Simulation summary

Compound; Symmetry; System; Theory; Remark; Result
α-cristobalite SiO2(101) surface with 4.9 single silanol groups per nm²; -; "Mn atom (in HMnO; bonded to O, and to 2 O of the surface) of the adsorbed product of the step O-Mn(EtCp)* + H2O → O-Mn(OH)* + EtCpH (earlier: Mn(EtCp)2 binds at O-H and loses EtCp as EtCpH), surface coverage 0.61 nm⁻²"; r²SCAN+rVV10; the product may have lower forms; "bond length d(Mn-O) 1.90 Å; shortest Mn–O bond length to the surface 1.87 Å; longest Mn–O bond length to the surface 2.24 Å; vertical distance above the highest heavy atom of the adsorbate-free surface 0.4 Å"
gas-phase ligand-exchange TS for SiBr2(CH3)2 + Al(CH3)3 → SiBr(CH3)3 + Al(CH3)2Br; -; on the S = 0 spin surface; ωB97X-D3(BJ); -; "imaginary frequency ν‡ (absolute value) 122 1/cm; length of the additional Si-Al bond between the two reactants 2.92 Å; bond order (Mayer) of the additional Si···Al bonding interaction between the reactants 0.12; net charge of the first reactant fragment from Hirshfeld population analysis -0.05 e"
luzonite Ga0.75Al0.25As; P-43m; Ti(i), chemically ordered alloy, elemental reservoirs (Δμi = 0 for all species); r²SCAN with HSE06 band edges; "a lower state may be missing; not checked against measurements"; "defect formation energy E^f for a mid-gap Fermi level 1.41 eV; equilibrium charge state for a mid-gap Fermi level 1 e"
ScAl; Pm-3m; Os(Al); optB86b-vdW on r²SCAN geometries; not checked against measurements; dissolution energy of Os with elemental bulk Os and Al as reference states -0.48 eV
amorphous phase of In-Ga-Zn-O with 1:4:1 cation stoichiometry; -; "O atom (bonded to 3 Ga and 1 Zn; 2.94 Å from the defect) at an O vacancy holding one H (charge -1; as H on metal; the missing O was bonded to 2 Ga and 1 Zn; nearest metals Ga at 1.5 Å, Ga at 1.5 Å, Zn at 2.1 Å, Zn at 3.5 Å and Zn at 3.6 Å)"; DFT (r2SCAN); "such values missed their lab check; a learned potential made the glass; metals trap two of the electrons, and in HSE06 such forms are almost never as stable as charge +1"; "¹⁷O C_Q -2.30 MHz; electric-field-gradient (EFG) asymmetry η 0.49"
a-InGaZnO4 at a low density of 5.24 g/cm³; -; "O atom (bonded to 1 In, 1 Ga and 2 Zn; 3.83 Å from the defect) at interstitial H (charge +1; as a hydroxyl; nearest metals Zn at 2.5 Å, In at 2.7 Å, Zn at 3.0 Å, Zn at 3.1 Å and Ga at 3.4 Å)"; DFT (r2SCAN); "such values missed their lab check; a learned potential made the glass; includes a lasting rearrangement of the glass"; "¹⁷O C_Q -1.16 MHz; electric-field-gradient (EFG) asymmetry η 0.34"
Mo3Al; Pm-3n; Li migration by the vacancy mechanism, on Mo's site, paired with a vacancy of Mo; RPBE on r²SCAN geometries; "not checked against measurements; an upper bound; activation energies built on it missed their lab check"; "activation energy for migration in the [010] direction 3.17 eV; upper bound on the 3D migration barrier 3.35 eV; energy of the highest solute–vacancy exchange transition state above the lowest-energy solute–vacancy pair 1.64 eV"
threefold-coordinated O with a dangling bond (bonded to three Hf) near the a-HfO2/monolayer-WS2 interface; -; 1.8 Å into the amorphous HfO2 from interface 1, total charge 0, reaction: O-H + H′2 → O-H′ + HH′; r²SCAN+rVV10; "one path at one site in one model; an end point may not be fully relaxed; more than one step, with one saddle converged; the path dips below its end; only H's modes are counted; not checked against measurements"; "ZPE correction to the forward barrier (H) -0.038 eV; zero-point energy contribution to the forward reaction barrier for deuterium -0.027 eV; ΔZPE of the reverse barrier with hydrogen -0.038 eV; ZPE(transition state) − ZPE(final state) for deuterium -0.027 eV; ZPE(final state) − ZPE(initial state), H isotope 0.000 eV; zero-point energy correction to the reaction energy, with deuterium 0.000 eV"
O-site Cl in amorphous Ga-Zn mixed oxide ([Ga]:[Zn] = 5:1); -; mean of the values at the individual sites; HISS; "a learned potential made the glass; not checked against measurements"; transition level ε(+1/-1) measured down from the CBM 0.31 eV
the reaction CH3OH* → CH2OH* + H* on Ir(111) precovered with 1.9 (EtCp) per nm²; -; 1.61 nm² cell; RPBE//rev-vdW-DF2; not checked against measurements; ΔE of reaction with adsorbates at infinite separation -0.40 eV
monoclinic HfO2; P21/c; C on O's site next to Sr on Hf's site, charge +2, on the O site with 3 Hf at 2.04 to 2.14 Å, atom: C with 2 O at 1.30 to 1.35 Å and 2 Hf at 2.38 to 2.58 Å, part of the defect; PBEsol ΔSCF on r²SCAN geometries; "such values missed their lab check; less sure, as charge may have moved towards the hole"; C 1s binding energy minus that of interstitial carbon in charge state +4 -3.51 eV
interstitial oxygen in amorphous In2O3; -; at the position where it settles into a peroxide moiety at charge 0, one O threefold coordinated by In at 2.17, 2.46 and 2.46 Å, the other twofold at 2.12 and 2.22 Å; HSE06 (relaxed in HSE06); "a learned potential made the glass; not checked against measurements, and a related check on crystals missed; the RPA puts such levels lower in energy; one site in one model; may include the glass's own relaxation; includes a lasting rearrangement of the glass"; transition level ε(0/-2) measured down from the CBM 0.74 eV
bare (10-10) face of AlN; -; "surface Al atom (bonded to H and 3 N; 0.1 Å above the adsorbate-free surface's top heavy atom) beside reacted GeH4 (split into GeH3 (on N) and H (on Al)), surface coverage 1.08 nm⁻²"; PBEsol ΔSCF on r²SCAN+rVV10 geometries; "its lab check passed, but had no case like this; other products may be lower"; Al 2p3/2 chemical shift referenced to the substrate's own Al 2p3/2 line 0.39 eV
gas-phase silylation Pt(CH3)3Cp + SiH4 → Pt(SiH3)(CH3)2Cp + CH4; -; -; ωB97M-V//ωB97X-D3(BJ); "not checked against measurements; part of the path wasn't followed, so the barrier may be higher; a lower saddle may exist; one step's saddle wasn't found in DFT"; relative enthalpy ΔH of the singlet TS in step 1 of 2 at 298 K (separated reactants as zero) 146.4 kJ/mol
single Sn interstitial in a-C:H with 36% H content; -; charge state 0, averaged over cells; DFT (r2SCAN); "not checked against measurements; the glass is a bond-switching model; a lower path may be missing"; diffusion barrier for 10 Å of travel starting at the global-minimum site 2.78 eV
ordered Hf0.5Zr0.5O2; Pc; Y(Zr)-N(O) pair, polar orthorhombic phase, Hf and Zr in alternate (001) planes, charge +3, spin 1/2, on the O site with 1 Hf and 2 Zr at a mean 2.11 Å, about C1 symmetry, nucleus: Zr with 7 O at 2.07 to 2.36 Å, 3.2 Å from the atom with the most spin; DD-PBE0 on HSE06 geometries; "the isotropic part is numerically unsure by about 3 MHz; the isotropic part lacks core polarization"; ⁹¹Zr Fermi contact term A_iso -15.6 MHz
a free-standing (100) film of 6 cation layers cut from antipolar orthorhombic (Pbca) ZrO2; -; indexed on a 10.1 × 5.3 × 5.1 Å cell, at -3% biaxial strain, bare; LDA on r²SCAN+rVV10 geometries; "not checked against measurements; it may have no barrier to the lower form; only metastable"; "surface energy σ (mean of both faces, relative to the equally strained crystal) 2.19 J/m^2; E_rel (ref. bulk m-phase, P21/c, at zero strain) 628.0 meV per cation; abs. face-to-face vacuum-level offset 0.03 eV"
boron arsenide; F-43m; Au on B's site at the B core of the 30° Shockley partial, Burgers vector 1/6⟨112⟩, line along ⟨110⟩, glide plane (111), core structure: glide set, with its core atoms paired along the line, one defect per 13.5 Å of line; DFT (r2SCAN); "this method missed its lab check in Si; the clean dislocation would itself be charged"; dislocation binding energy with the Fermi level at the middle of the band gap, positive if attractive, defect charge -1 in the bulk and 0 at the dislocation core 1.82 eV
zinc-blende Si0.5Ge0.5; -; Re(Si), an ordered alloy, charge 0, spin 1/2, about D2d symmetry, nucleus: Re with 4 Ge at 2.42 to 2.43 Å, part of the defect and with the most spin; r²SCAN on HSE06 geometries; -; Voronoi spin population of the atom 0.879 electrons
hydroxylated (001) surface of anatase TiO2 with 4.7 terminal OH groups per nm²; -; Xe atom (bonded to 2 F) of intact adsorbed XeF2, surface coverage 0.78 nm⁻²; PBEsol ΔSCF on r²SCAN+rVV10 geometries; "its lab check passed, but had no case like this; the real surface's full reconstruction is left out; at best metastable, as a reacted form is lower; less sure, as electrons probably drifted into a level that the hole pulls down"; Xe 3d5/2 BE (vs. E_vac of the adsorbate-free surface, one-point calibration to experiment) 677.84 eV
SiH2(NHtBu)2 adsorbed on bare GaAs(110); -; adsorbed as the whole molecule, 0.55 per square nanometre; rev-vdW-DF2//r²SCAN+rVV10; the same calculation in r2SCAN+rVV10 missed its lab check; adsorption energy, negative when adsorption is favourable -0.98 eV
diffusion of the pair of substitutional Sn and a vacancy on Si sites along the (114)[1-10] symmetric tilt grain boundary in C11b MoSi2; -; -; DFT (PBEsol); "not checked against measurements; may be too low, as the bulk's cell is small"; ΔE_seg (reference: same defect in bulk MoSi2, negative = segregation favored) -3.95 eV
amorphous phase of In-Ga-Zn-O with 1:1:2 cation stoichiometry; -; "Zn atom (bonded to 4 O; 3.07 Å from the defect) at an O vacancy with one H 3.1 Å away (charge -1; as H on metal; the missing O was bonded to 2 Ga and 1 Zn; the metals nearest to the vacant site are In at 1.8 Å, Zn at 2.1 Å, Ga at 2.7 Å, In at 3.0 Å and Ga at 3.1 Å)"; DFT (r2SCAN); "not checked against measurements; a learned potential made the glass; it may ionize in a larger cell; metals trap two of the electrons, and in HSE06 such forms are almost never as stable as charge +1; without the cell's charged background, about 0.2 eV higher per unit of positive charge; with the core hole its sign may differ"; "initial-state chemical shift of the Zn 1s binding energy from its mean in the defect-free film -0.22 eV; initial-state chemical shift of the Zn 1s XPS binding energy from the same atom's defect-free value -0.14 eV"
GeO2(110) (rutile) with a fluorinated surface of 5.6 terminal and 5.6 bridging F per square nanometre; -; etch step *GeF + *O + HF(g) + HF(g) → *GeF-F + *O-H + HF(g) (HF splitting its H-F bond over GeF and O, with a second HF as the proton's relay), cell area 1.07 nm²; HSE06-D3(BJ)//r²SCAN+rVV10; sensitive to the slab's thickness; "theoretical thin-slab energy gap before the reaction step, taking surface states into account 4.05 eV; vacuum-referenced highest occupied eigenvalue of the slab prior to the step -10.79 eV; vacuum-aligned LUMO level of the starting slab -6.74 eV"